Within r2SCAN+D4, alpha-germanium selenide is found to have a shear modulus of 20 GPa and a Young's modulus of 47 GPa.

Within r2SCAN, against HSE06's band edges, an Ag_{i} center in Ba5Sc6O14 in Cmc21 is found to have a defect's donor level, below the conduction-band bottom of 1.74 eV, a defect's deepest level, from the nearer band edge of 1.74 eV and a defect's acceptor level, above the valence-band top of 3.32 eV.

Within DFT-r2SCAN, Zr6Cr7 in C2/m is found to have a magnetic moment of 0.00 μB per atom.

BaLa2F8 in P-1 (no spin) was studied in PBE0, where its calculated least direct gap equals 10.21 eV and its density equals 5.76 g/cm³.

Within r2SCAN, against HSE06's band edges, a W_{Th} center in Th2Se5 in Pbcn is found to have a defect's donor level, below the conduction-band bottom of 1.30 eV, a defect's acceptor level, above the valence-band top of 1.00 eV and a defect's deepest level, from the nearer band edge of 0.36 eV.

Within DFT-r2SCAN, TiMo2 in I4/mmm is found to have a formation energy of -0.15 eV per atom.

Ta3O6N in Cm was studied in evGW0 from r2SCAN, where its least direct gap by evGW0 equals 4.18 eV.

Within RPBE, the (111) surface of IrIn3 in P42/mnm is found to have an adsorption energy of CO by RPBE of -1.68 eV, an adsorption energy of COOH by RPBE of -0.82 eV and an adsorption energy of CO less that of COOH by RPBE of -0.86 eV.

Within DD-RSH-CAM, AgMgInSe3 in C2221 is found to have a calculated band gap by DD-RSH-CAM of 2.27 eV.

A Ni_{i} center in AgHg2AlSe4 in I-42m was studied in r2SCAN+rVV10, against HSE06's band edges, where its defect's deepest level, from the nearer band edge equals 0.31 eV.

Within DFT-r2SCAN, the (100) surface of TiMoN2 in Pnma is found to have a surface energy of 1.92 J/m².

Within NEVPT2, Mg3TeSe2 in Cmc21 is found to have an energy of Co²⁺'s ⁴T1(F) band of 0.693 eV and an energy of Co²⁺'s ⁴T1(P) band of 2.28 eV.

Within DFT-r2SCAN, Ba(AsF6)(BF4) in Pnma is found to have a calculated band gap of 6.57 eV.

Within DFT-r2SCAN, ScZr3Co2 in Fd-3m is found to have a density of 6.52 g/cm³, an energy above competing phases of 157 meV/atom, a cohesive energy of 5.17 eV/atom and a states at Fermi level of 0.91 per eV per atom.

Th5AsSe4 in Immm was studied in r2SCAN+rVV10, where its calculated band gap equals 0.00 eV.

Within DFT-r2SCAN, the (20-3) surface of Sn2Te5 in C2/m is found to have a surface energy of 0.19 J/m².